Computed values

When LaPd2Ga (space group Pnma, #62) is calculated with r²SCAN, the ħω_p is 2.77 eV, the Fermi velocity vF (rms) is 3.54 ×10⁵ m/s, the interconnect figure of merit ρλ is 24.4 ×10⁻¹⁶ Ω m², the lowest plasma frequency ωp is 2.56 eV, the largest intraband plasma frequency is 3.14 eV and the ρλ along the most favorable axis is 19.6 ×10⁻¹⁶ Ω m².
When YTi3Fe8 (space group R3m) is calculated with r²SCAN, the ħω_p is 3.18 eV, the Fermi velocity vF (rms) is 3.13 ×10⁵ m/s, the interconnect figure of merit ρλ is 16.2 ×10⁻¹⁶ Ω m², the lowest plasma frequency ωp is 3.10 eV, the largest intraband plasma frequency is 3.21 eV and the ρλ along the most favorable axis is 15.9 ×10⁻¹⁶ Ω m².
When Fe3Ni2Ir (space group Cmmm, #65) is calculated with r²SCAN, the ħω_p is 4.03 eV, the Fermi velocity vF (rms) is 3.11 ×10⁵ m/s, the interconnect figure of merit ρλ is 10.4 ×10⁻¹⁶ Ω m², the lowest plasma frequency ωp is 1.72 eV, the largest intraband plasma frequency is 5.00 eV and the ρλ along the most favorable axis is 7.07 ×10⁻¹⁶ Ω m².
We ran r²SCAN on Sc5Mg4Au (space group P4/mmm, #123) and found that its ħω_p is 3.48 eV, its Fermi velocity vF (rms) is 3.64 ×10⁵ m/s, its interconnect figure of merit ρλ is 16.1 ×10⁻¹⁶ Ω m², its lowest plasma frequency ωp is 3.06 eV, its largest intraband plasma frequency is 3.67 eV and its ρλ along the most favorable axis is 14.7 ×10⁻¹⁶ Ω m².
When MgNiIrAl (space group F-43m, #216) is calculated with r²SCAN, the ħω_p is 4.66 eV, the Fermi velocity vF (rms) is 5.21 ×10⁵ m/s and the interconnect figure of merit ρλ is 15.1 ×10⁻¹⁶ Ω m².
We ran r²SCAN on Mg3HfPd12 (space group P4/mmm, #123) and found that its ħω_p is 4.21 eV, its Fermi velocity vF (rms) is 3.57 ×10⁵ m/s, its interconnect figure of merit ρλ is 12.9 ×10⁻¹⁶ Ω m², its lowest plasma frequency ωp is 3.46 eV, its largest intraband plasma frequency is 4.54 eV and its ρλ along the most favorable axis is 11.1 ×10⁻¹⁶ Ω m².
When Sc3RuAl3Ge2 (space group P-62m, #189) is calculated with r²SCAN, the ħω_p is 1.94 eV, the Fermi velocity vF (rms) is 3.36 ×10⁵ m/s, the interconnect figure of merit ρλ is 44.7 ×10⁻¹⁶ Ω m², the lowest plasma frequency ωp is 1.66 eV, the largest intraband plasma frequency is 2.41 eV and the ρλ along the most favorable axis is 29.0 ×10⁻¹⁶ Ω m².
When LaY2Sn7 (space group Cmmm) is calculated with r²SCAN, the ħω_p is 4.24 eV, the Fermi velocity vF (rms) is 6.98 ×10⁵ m/s, the interconnect figure of merit ρλ is 20.7 ×10⁻¹⁶ Ω m², the lowest plasma frequency ωp is 3.18 eV, the largest intraband plasma frequency is 4.93 eV and the ρλ along the most favorable axis is 16.1 ×10⁻¹⁶ Ω m².
We ran r²SCAN on Sc4InN3 (space group P6_3/mmc, #194) and found that its ħω_p is 3.85 eV, its Fermi velocity vF (rms) is 5.87 ×10⁵ m/s, its interconnect figure of merit ρλ is 20.2 ×10⁻¹⁶ Ω m², its lowest plasma frequency ωp is 0.98 eV, its largest intraband plasma frequency is 4.67 eV and its ρλ along the most favorable axis is 13.8 ×10⁻¹⁶ Ω m².
When YPd6Si4 (space group P-6m2, #187) is calculated with r²SCAN, the ħω_p is 3.27 eV, the Fermi velocity vF (rms) is 4.05 ×10⁵ m/s, the interconnect figure of merit ρλ is 22.0 ×10⁻¹⁶ Ω m², the lowest plasma frequency ωp is 3.10 eV, the largest intraband plasma frequency is 3.59 eV and the ρλ along the most favorable axis is 16.6 ×10⁻¹⁶ Ω m².
When Zr3Cu2Ga4 (space group C2/m) is calculated with r²SCAN, the ħω_p is 3.15 eV, the Fermi velocity vF (rms) is 4.08 ×10⁵ m/s, the interconnect figure of merit ρλ is 21.4 ×10⁻¹⁶ Ω m², the lowest plasma frequency ωp is 2.77 eV, the largest intraband plasma frequency is 3.46 eV and the ρλ along the most favorable axis is 18.2 ×10⁻¹⁶ Ω m².
When SrCu9Si4 (space group I4/mcm, #140) is calculated with r²SCAN, the ħω_p is 3.25 eV, the Fermi velocity vF (rms) is 6.07 ×10⁵ m/s, the interconnect figure of merit ρλ is 29.5 ×10⁻¹⁶ Ω m², the lowest plasma frequency ωp is 2.48 eV, the largest intraband plasma frequency is 3.58 eV and the ρλ along the most favorable axis is 24.3 ×10⁻¹⁶ Ω m².